At the HSE06 level, rhombohedral K<sub>2</sub>MnGeF<sub>6</sub> (R-3, rhombohedral) shows a highest spin magnetic moment among all atomic sites of 4.634 μ_B.